Simulation summary

Crystal  Case  Functional  Remark  Eb(H) referenced to H interstitial 5.0 Å inside a-SiO₂, bound > 0, EF = midgap of a-InGaZnO₄ [eV]  Eb(H) referenced to H interstitial 5.0 Å inside a-SiO₂, bound > 0, EF = EC of a-InGaZnO₄ [eV]
N on O's site with added H near the interface of amorphous SiO₂ on amorphous InGaZnO₄ (model 2)  within non-crystalline SiO₂, 1.8 Å from interface no. 1  HSE06  one site in one model; not checked against measurements  1.73  3.04